Simulation summary

compound  case  functional  remark  EB(Zn 2p) − ⟨EB(Zn 2p, defect-free film)⟩ [eV]
amorphous form of InGaZnO4  Zn atom (neighbours O at 1.95, 1.99, 2.05 and 2.13 Å; H at 1.69 Å; nearest metal Ga at 2.89 Å; 1.69 Å from the defect) at interstitial H (charge -1; as H on metal; nearest metals Zn at 1.7 Å, In at 1.8 Å, Ga at 2.9 Å, Zn at 3.0 Å and In at 3.2 Å)  LAK ΔSCF on r2SCAN geometries  not checked against measurements; a learned potential made the glass; usually not the lowest form at this charge; includes a lasting rearrangement of the glass; without the cell's charged background, about 0.2 eV higher per unit of positive charge  -0.54